We ran r2SCAN meta-GGA on a defect pair of an In-for-Cd substitution and a P-for-Te substitution in zincblende cadmium telluride [F4̄3m, No. 216] (charge 0, C3v symmetry) and found that its bond length P-In (at the defect, 64-site cell, one k-point) is 2.521 Å and its net spin moment is 0 μB.